Q: What does HSE06 give for Mn3Ga2O8 (space group C2/m)?
A: The calculated band-gap energy is 2.99 eV.

Task: estimate the G0W0 from r²SCAN result for NaSnSbTe3 (space group P3m1).
Answer: offset of the lowest direct bandgap above the fundamental bandgap in one-shot GW before excitonic corrections 0.00 eV